Task: estimate the PBEsol on HSE06 geometries result for Cl incorporated on the O sublattice in baddeleyite (zirconia) (charge 0, spin 1/2, on the O site with 3 Zr at a mean 2.09 Å, about C1 symmetry, nucleus: Zr with 7 O at 2.06 to 2.28 Å, 3.12 Å from the atom with the most spin) (remark: hardly checked against measurements for such a metal; the orbital term is left out, and may be large; the isotropic part lacks core polarization).
Answer: ⁹¹Zr anisotropic hyperfine coupling constant b (A∥ = a + 2b) -6.40 MHz

Q: What does HSE06 give for an oxygen divacancy in ordered Hf₀.₅Zr₀.₅O₂ (space group Pc) (polar orthorhombic phase, Hf and Zr in alternate (001) planes, charge -1, spin 1/2, on the O site with 2 Hf and 2 Zr at a mean 2.19 Å and the O site with 2 Hf and 2 Zr at a mean 2.19 Å, about C1 symmetry, nucleus: Zr with 5 O at 2.12 to 2.28 Å, with the most spin) (remark: hardly checked against measurements for such a metal; this charge is never the stable one; the orbital term is left out, and may be large; the isotropic part lacks core polarization)?
A: The ⁹¹Zr anisotropic hyperfine coupling constant b (A∥ = a + 2b) is 10.5 MHz.